DFT results

Compound & Space group & Method & Result & experimental value \\
\hline
ordered Cs0.25K0.75Li3SiO4 & I4/m & r²SCAN & density 2.91 g/cm³; cohesive energy 4.88 eV/atom & - \\
copper cadmium tin sulfide (Cu2CdSnS4) & I-4 & r²SCAN & density 4.77 g/cm³; energy above competing phases 10 meV/atom; cohesive energy 3.50 eV/atom & Cu2CdSnS4 (tetragonal, I-42m): density = 4.77 g/cm³ (X-ray density) \\
GdC2 & I4/mmm & r²SCAN & density 6.93 g/cm³; energy above competing phases 32 meV/atom; cohesive energy 6.72 eV/atom; states at Fermi level 0.26 per eV per atom & density = 6.94 g/cm³ (X-ray density) \\
theta-iron carbide & - & r²SCAN & density 7.75 g/cm³; energy above competing phases 157 meV/atom; cohesive energy 5.25 eV/atom; states at Fermi level 0.59 per eV per atom & density = 7694 kg/m³ (298 K) \\
MnRuAs2 & Pmn21 & r²SCAN & density 8.08 g/cm³; energy above competing phases 55 meV/atom; cohesive energy 4.18 eV/atom; states at Fermi level 0.47 per eV per atom & - \\
TiNb4Mo3 & Pmmm & revTPSS & density 8.86 g/cm³; states at Fermi level 1.01 per eV per atom & - \\
hexagonal zinc metatitanate & - & r2SCAN+U & density 5.18 g/cm³; energy above competing phases 11 meV/atom & density = 5.12 g/cm³ (298 K) \\
Ta5Mo & P4/mmm & r2SCAN+rVV10 & density 15.90 g/cm³; energy above competing phases 15 meV/atom; cohesive energy 8.02 eV/atom; states at Fermi level 1.04 per eV per atom & - \\
intermetallic Hf3Tc2Pd & P4/mmm & GGA-PBEsol & density 13.55 g/cm³; energy above competing phases -17 meV/atom; states at Fermi level 0.33 per eV per atom & - \\
Ca3MnV4(PO4)8 & C2/m & r2SCAN+U & density 3.35 g/cm³; energy above competing phases 7 meV/atom & - \\
ferric titanate (Fe2TiO5) & C2/c & r2SCAN+U & density 4.74 g/cm³; energy above competing phases 32 meV/atom & density = 4.81 g/cm³ (monoclinic, V3O5 type, single crystal, directly measured density, not X-ray) \\
Cu2MnAl Heusler alloy & Fm-3m & r²SCAN & density 6.74 g/cm³; energy above competing phases -5 meV/atom; cohesive energy 3.88 eV/atom; states at Fermi level 0.30 per eV per atom & density = 6.55 g/cm³ (bcc, 298 K) \\
nickel vanadium telluride Ni2VTe3 & P63/mmc & r2SCAN+rVV10 & density 7.65 g/cm³; energy above competing phases 88 meV/atom; cohesive energy 3.94 eV/atom; states at Fermi level 0.62 per eV per atom & - \\
yttrium gallium oxide Y3GaO & Cmcm & r²SCAN & density 5.55 g/cm³; energy above competing phases 36 meV/atom; cohesive energy 5.19 eV/atom; states at Fermi level 0.51 per eV per atom & - \\
Na5GaGe2 & P21/m & r²SCAN & density 2.61 g/cm³; energy above competing phases -33 meV/atom; cohesive energy 2.19 eV/atom & - \\
BaMgPb & P4/nmm & r2SCAN+rVV10 & density 6.09 g/cm³; cohesive energy 3.02 eV/atom; states at Fermi level 0.081 per eV per atom & - \\
intermetallic Sr7Ag3 & P63mc & r²SCAN & density 3.82 g/cm³; cohesive energy 2.29 eV/atom & - \\
gadolinium yttrium molybdenum oxide Gd7YMo12O48 & Cm & r²SCAN & density 4.39 g/cm³; energy above competing phases 10 meV/atom; cohesive energy 6.17 eV/atom & - \\
intermetallic ScNiSn & P-62c & r²SCAN & density 7.01 g/cm³; energy above competing phases -4 meV/atom; cohesive energy 4.63 eV/atom; states at Fermi level 0.38 per eV per atom & - \\
PbZr15O32 & P1 & r²SCAN & density 6.07 g/cm³; energy above competing phases 9 meV/atom; cohesive energy 7.29 eV/atom & - \\
hafnium molybdenum silicide Hf2Mo3Si4 & P41212 & r²SCAN & density 9.09 g/cm³; energy above competing phases 7 meV/atom; cohesive energy 6.04 eV/atom; states at Fermi level 0.48 per eV per atom & - \\
(H3O)4HfIrF12 & P-1 & r2SCAN+rVV10 & density 3.84 g/cm³; energy above competing phases 53 meV/atom; cohesive energy 4.01 eV/atom & - \\
zinc-blende aluminum arsenide & F-43m & r2SCAN+D4 & density 3.73 g/cm³; energy above competing phases -613 meV/atom & density = 3.79 g/cm³ (298 K) \\
scandium boride Sc6B & P-31m & r²SCAN & density 2.89 g/cm³; cohesive energy 4.39 eV/atom; states at Fermi level 0.666 per eV per atom & - \\
potassium aluminum telluride KAlTe2 & C2/c & r2SCAN+rVV10 & density 3.80 g/cm³; energy above competing phases 10 meV/atom; cohesive energy 3.36 eV/atom & - \\
Rb2Sr(SeO3)2 & R-3m & r2SCAN+rVV10 & density 3.15 g/cm³; energy above competing phases 63 meV/atom; cohesive energy 4.16 eV/atom & - \\
CdSnN2 & Pna21 & r²SCAN & density 6.89 g/cm³; cohesive energy 3.37 eV/atom & - \\
Sr7Cu16CoO24 & P1 & r2SCAN+U & density 5.52 g/cm³; energy above competing phases 46 meV/atom & - \\
Mg2SnO4 & P4122 & r²SCAN & density 4.76 g/cm³; energy above competing phases -11 meV/atom; cohesive energy 5.09 eV/atom & Mg2SnO4 (Fd-3m): density = 4.74 g/cm³ \\
KSnO2 & P-1 & r²SCAN & density 4.49 g/cm³; energy above competing phases 26 meV/atom; cohesive energy 4.16 eV/atom & - \\
iron nickel arsenide Fe4Ni15As & P4/mmm & r²SCAN & density 8.94 g/cm³; energy above competing phases 16 meV/atom; cohesive energy 4.69 eV/atom; states at Fermi level 0.63 per eV per atom & - \\
GeI2F2 & C2/c & r2SCAN+rVV10 & density 4.36 g/cm³; energy above competing phases 15 meV/atom; cohesive energy 3.17 eV/atom & - \\